{"formula": "SnFe8", "sg": "I4/mmm", "xc": "HISS", "density of states within about 0.2 eV of the Fermi level [states/eV per atom]": 0.334, "spin polarisation near the Fermi level [%]": -37.71, "largest spin moment on one atom [μB]": 2.970}